First-principles data

We ran r2SCAN+rVV10 on an F atom (bonded to 2 Hf of the surface; accepting an H bond from O) of reacted hexafluorobutadiene (split into F (on Hf) and C4F5 (on O)) on hydroxylated (-111) facet of m-HfO2 bearing 2.3 terminal and 2.3 bridging OH groups plus 2.3 adsorbed H2O per nm² (coverage 0.76 per nm²) (remark: other products may be lower) and found that its shortest F–Hf bond length to the surface is 2.10 angstrom, its longest F–Hf(surf) bond length is 2.26 angstrom, its hydrogen-bond distance to the H of the donor O–H group is 1.84 angstrom and its vertical offset Δz from the highest non-H atom of the pre-adsorption surface is -1.1 angstrom.